Computed values

Task: estimate the hybrid DFT (HSE06) result for a defect pair of a Ga monovacancy and Si replacing As in zincblende GaAs (charge -1, spin 1/2, about Cs symmetry, nucleus: As with 3 Ga at 2.46 Å, with the most spin) (remark: this charge is never the stable one).
Answer: quadrupole coupling eQVzz/h of ⁷⁵As 130 MHz, field-gradient asymmetry η 0.03, net spin on the atom (in its Voronoi cell) 0.592 electrons, net s spin on the atom (in its PAW sphere) 0.019 electrons, net p spin on the atom (in its PAW sphere) 0.290 electrons and net d spin on the atom (in its PAW sphere) -0.001 electrons